- LiCuHfBr6 (space group R3), +0.75% shear strain between [1-100] and [0001]: optB88-vdW energy relative to the unstrained structure 0.033 meV/atom, tangential stress 0.043 GPa
- Y2ZnIn (space group P4/mmm), -2.4% uniaxial strain along [001]: MACE-MPA-0 (machine-learned potential) energy relative to the unstrained structure 1.882 meV/atom, uniaxial tensile stress (negative in compression) -1.032 GPa
- RbBrF6 (space group R-3m), +3% biaxial strain in the (10-10) plane: WC energy relative to the unstrained structure 2.495 meV/atom, mean biaxial stress (tension positive) 0.760 GPa
- Na2ZnSiS2Se2 (space group Fmm2), +1.2% biaxial strain in the (010) plane: PET-OMAD-S (machine-learned potential) energy relative to the unstrained structure 1.973 meV/atom, mean biaxial stress (tension positive) 1.075 GPa